With r²SCAN+rVV10, we obtain for monoclinic ordered CoTe$_{1.5}$Se$_{0.5}$ in C2/m an atomic volume of 21.4 Å3/atom.

Calculations on monoclinic silver sulphite in P2$_{1}$/c with DFT (r2SCAN) yield an elastic tensor component C$_{44}$ of 18.1 GPa, an elastic tensor component C$_{55}$ of 11.2 GPa, an elastic tensor component C$_{66}$ of 14.5 GPa, an elastic tensor component C$_{15}$ of -7.6 GPa, an elastic tensor component C$_{25}$ of -3.6 GPa and an elastic tensor component C$_{35}$ of 0.2 GPa.

With r²SCAN+U, we obtain for trigonal Co1 O6 Os1 Pb1 in P312 a modulus of the Os atomic spin moment with SO coupling of 0.41 Bohr magnetons.

With r²SCAN + SOC, we obtain for trigonal K1 O8 S2 Sc1 in P-3m1 a spin splitting ΔE$_{VB}$ of 0.00 meV, a valence-band spin-splitting coefficient α of 0.00 eV Å, a spin-splitting energy ΔE (CB) of 0.00 meV and a k-linear conduction-band spin-splitting coefficient of 0.00 eV Å.

With r²SCAN+rVV10, we obtain for orthorhombic Bi3 C2 La7 in Cmmm a mean Bader charge on lanthanum atoms of 1.27 e, a mean Bader charge on carbon atoms of -1.95 e and a mean Bader charge on bismuth atoms of -1.67 e.

Calculations on rhombohedral Ag2 Cl6 In1 Na1 in R3 with r²SCAN+rVV10 yield a d$_{NN}$(In–Cl) of 2.53 angstrom, a d$_{NN}$(Ag–Cl) of 2.63 angstrom and a d$_{NN}$(Na–Cl) of 2.70 angstrom.

Calculations on orthorhombic Ga2 Mg8 Zn1 in Immm with DFT (r2SCAN) yield an E$_{f}$ of -0.07 eV per atom.

With DFT (r2SCAN), we obtain for Rh3In in I4/mmm a worst-axis ρ$_{0λ}$ of 22.5 ×10⁻¹⁶ Ω m².